First-principles data

At the r2SCAN+D4 level, Hf3Bi2N2 [R-3m, rhombohedral] shows an interlayer slip barrier per unit area of 2.02 meV/Å² and an interlayer slip barrier (harder-to-shear interface if there are two) of 2.02 meV/Å². According to HSE06, as a correction to r2SCAN+rVV10, the Cu2Ga2Te3Se (11-1) surface [C2, monoclinic] (against: TiO2) has a HSE06 ionization potential of 5.25 eV and an EA (HSE06) of 3.92 eV. At the DFT-r2SCAN level, Mg2Zn [Fddd, orthorhombic] shows a total magnetic moment per atom of 0.00 μ_B/atom. According to DFT-r2SCAN, Li2IrO3 [P2_1/m, monoclinic] has an atomic volume of 8.9 Å³/atom.